When ordered Hf0.75Zr0.25S2 [R-3m, #166] is calculated with vdW-DF3-opt1 (remark: doubtful: it includes the strain energy of another functional's geometry), the energy of mixing from HfS2 and ZrS2 in the R-3m structure is 0.458 meV/atom.